Simulation summary

Within r2SCAN meta-GGA, an O vacancy with one H inside, in amorphous InGaO (cation ratio In:Ga = 1:1) (defect charge +1, H bridging Ga and In at 1.62 and 2.01 Å respectively, H to nearest O 2.65 Å) (remark: a learned potential made the glass; this method's wavenumbers just missed their lab check) is found to have a highest harmonic vibrational frequency of H of 1775 cm⁻¹ and a Bader charge of the hydrogen atom of -0.46 e.